Calculated properties

With HSE06-D3//r²SCAN+rVV10, we obtain for atomic F adsorbed on α-cristobalite SiO2(101) with 4.9 Cl per nm² (coverage of 0.61 nm⁻²) (remark: not checked against measurements; at best metastable, as a reacted form is lower in r2SCAN+rVV10) an adsorption energy (negative if bound) of -0.38 eV and an adsorption energy relative to ½ F2 of 0.39 eV.